{"formula": "CuAlNBr", "sg": "I2_12_12_1", "case": "+1.6% biaxial strain in the (001) plane", "xc": "PBE", "calculated smallest valence-to-conduction band gap at the same k-point [eV]": 0.988}
{"formula": "TiTaNbN3", "sg": "Pmm2", "case": "-2% uniaxial strain along [001]", "xc": "LDA", "DOS near E_F (about ±0.4 eV) [states/eV per atom]": 0.428}